Ti2Ni3Cu3 (R32), (10-10)-oriented surface, 5.9 Å slab by PBEsol -> work function 4.42 eV
hübnerite (manganese tungstate), neutral missing W atom, supercell size: 24 atoms by r2SCAN -> net spin moment of the cell 14 μB, largest spin moment on one atom 3.773 μB